{"compound": "CrB-type YSi", "system": "germanium at the silicon position, 1/16 substitution", "method": "r2SCAN meta-GGA", "energy of substitution [eV]": -0.1}
{"compound": "ilmenite-type NiTiO3", "system": "tungsten at the titanium position, 1/8 substitution", "method": "HSE06 hybrid DFT", "remark": "not the ground state; doubtful: it includes the strain energy of another functional's geometry", "energy of substitution [eV]": 5.2}
{"compound": "Ge3 Y5", "space_group": "P63/mcm, #193", "system": "lanthanum at the yttrium position (8-fold site), 1/20 substitution", "method": "r²SCAN+SOC", "remark": "doubtful: it includes the strain energy of another functional's geometry", "energy of substitution [eV]": 0.4}
{"compound": "MgZn7S5Te3", "space_group": "Cm", "system": "Al substituting for Zn (site 4 of 7), 1 in 14", "method": "DFT (PBEsol)", "energy of substitution [eV]": 0.8}
{"compound": "Hf2 Pt9 Sc1", "space_group": "P4/mmm, #123", "system": "tungsten at the hafnium position, 1/8 substitution", "method": "DFT (PBEsol)", "remark": "doubtful", "energy of substitution [eV]": 3.6}
{"compound": "N8 Sc3 Zr5", "space_group": "R-3m, #166", "system": "carbon at the nitrogen position (next to 3 Sc and 3 Zr), 1/16 substitution", "method": "r²SCAN+rVV10", "energy of substitution [eV]": 2.1}
{"compound": "Ge4 Ir1 La2 Ni3", "space_group": "Cmm2, #35", "system": "indium at the germanium position (next to 2 Ir and 2 Ni), 1/12 substitution", "method": "BEEF-vdW", "remark": "doubtful: it includes the strain energy of another functional's geometry", "energy of substitution [eV]": 0.8}
{"compound": "B3 Si1", "space_group": "Imma, #74", "system": "tin at the silicon position (site 2 of 2), 1/8 substitution", "method": "HSE06 hybrid DFT", "energy of substitution [eV]": 1.1}